Computed values

We ran r²SCAN on Ga2Mg2Pd (C2/m) and found that its volume-normalized absorption cross section of a small nanosphere in water (400–700 nm) is 17 μm²/μm³ and its volume-normalized absorption cross section of a small nanosphere in water (700–1350 nm) is 3.4 μm²/μm³.